DFT results

BaGaAlSeS3 [Aem2, orthorhombic] | HSE (remark: doubtful: it includes the strain energy of another functional's geometry) | energy of mixing ΔE_mix (reference states: BaGaAlS4 and BaGaAlSe4, both in space group P4/nbm): 4.646 meV per atom